DFT results

With r2SCAN, we obtain for Cu3Fe3Ga2Se8 (P-4) a magnetization M of 0.00 μB per atom. Calculations on ScHf₂Ge₄VSe₁₂ (Pm) with r²SCAN+rVV10 yield a computed E_gap of 0.00 eV. With r²SCAN+D4, we obtain for La4O4Te (I4/mmm) a ΔEf of -3.23 eV per atom. With HSE06, we obtain for WLu₆O₁₂ (R-3) a computed E_gap of 4.50 eV. With PBEsol, we obtain for PtLa (P6₃/mmc) an average energy of a set of vacancies of 1.71 eV. Calculations on ScYLaSrO₅Cl (P4/nmm) with HSE06 yield a computed direct band gap of 5.59 eV. With r2SCAN, we obtain for Nb₂NaO₄ (Pnnm) a magnetization M of 0.00 μB per atom. Calculations on Ti₂Sc₃Ge₃ (P6₃/mcm) with r2SCAN yield a magnetization M of 0.32 μB per atom. Calculations on PrNb3O9 (Pna21) (ion: O, by: vacancy, directions: 1) with r²SCAN (on a learned potential's structures, which DFT didn't relax again where its forces were small, with any size correction from that potential's own relaxations) yield a diffusion barrier of oxygen vacancies along the easiest route of 0.39 eV. Calculations on brannerite-type V₂MgO₆ with G0W0 from r²SCAN, before the exciton yield a computed QP gap Eg (G₀W₀, no e–h interaction) of 4.53 eV. With r²SCAN+rVV10, we obtain for PbBiScO6 (P42nm) an incompressibility of 165 GPa. With HSE06, we obtain for Bi₂Mg₂Ba (P-3m1) a computed direct band gap of 1.06 eV. With r²SCAN+U, scaled to measurement, we obtain for Ca₂Ge₃O₈ (C2/m) (ion: Mn2+) a Mn²⁺ emission energy (r2SCAN+U) of 2.05 eV. With r2SCAN, we obtain for Al₆Ga₆Au₅Si (Cm) a shear modulus μ of 32 GPa and an E-modulus of 87 GPa. With r²SCAN+D4, we obtain for SbAsO₄ (P2₁/m) an incompressibility of 36 GPa. Calculations on H₆SiC₂P₂O₆ (P6₃) with r²SCAN+rVV10 yield a density ρ of 1.98 g cm⁻³, an energy relative to competing phases of -6 meV/atom and a cohesive energy of 4.87 eV per atom. With RPBE, we obtain for the (100) facet of PdAs₂ (Pa-3) (slab: large) a C adsorption energy (RPBE) of 3.78 eV, a DFT-RPBE CH₃ adsorption energy of 0.53 eV and a RPBE adsorption energy difference ΔE_C − ΔE_CH₃ of 3.25 eV. With r2SCAN, we obtain for the (22-41) facet of Ga₃PtNi₂ (P6/mmm) (ISPIN = 1) a γ_surf of 1.59 J/m^2. With r²SCAN+rVV10, we obtain for PbAu₂K₆O₂ (Fd-3m) a density ρ of 4.80 g cm⁻³, an energy relative to competing phases of 32 meV/atom and a cohesive energy of 2.77 eV per atom. Calculations on the (10-10) facet of Na₃Ga₃TeO₁₄As₂ (P321) with PBEsol yield an ionization potential of 7.09 eV. With r²SCANh, we obtain for Nb₅HfMg₅BO₂₁ (Cc) a computed E_gap of 4.13 eV. With r²SCANh, we obtain for Mg11As4Se5 (I-4m2) a volume per atom of 25.0 Å³/atom. Calculations on Cs8Zn11GeS16 (P1) (no spin) with r2SCAN yield a volume per atom of 26.3 Å³/atom. Calculations on Ru₃Ba₆O₁₄ (P3) with r2SCAN yield an elongation of the equilibrium crystal shape of 1, a particle flatness (Wulff model) of 1.06, a fraction of the Wulff shape covered by the predominant {hkl} family of 50 %, an average surface energy γ_avg of the Wulff particle of 0.42 J/m^2, an energy of formation of a 5 nm nanocrystal of -2.072 eV per atom and a sphericity of the equilibrium crystal shape of 0.91. With r2SCAN, we obtain for CuIr₂B (Cmcm) a volume per atom of 11.8 Å³/atom. With r²SCAN+rVV10, we obtain for Ba₃SiO₅ (I4/mcm) a shear modulus μ of 43 GPa and an E-modulus of 111 GPa. With r2SCAN, we obtain for SnCoZr (F-43m) an incompressibility of 120 GPa. Calculations on InTi₂N (P-3m1) with r2SCAN yield a ΔEf of -1.17 eV per atom. Calculations on the (0001) facet of HfMnO₃ (R-3) with r²SCAN+U yield an ionization potential of 4.91 eV. Calculations on LaTaO4 (C2/c) with r2SCAN yield a ΔEf of -3.52 eV per atom. With r2SCAN, we obtain for Ni₇Yb₃B₂ (R-3m) a magnetization M of 0.01 μB per atom. With r²SCAN+rVV10, we obtain for Cd₂Re₃Ti₅ (P4mm) (remark: the magnetic order is undecided) a maximum on-site magnetic moment of 0.55 μB, a net magnetization of 0.10 T, a magnitude of the spin polarisation of the Fermi-level density of states of 17 % and a lowest energy among non-FM spin configurations, referenced to FM of 0.0 meV per magnetic atom.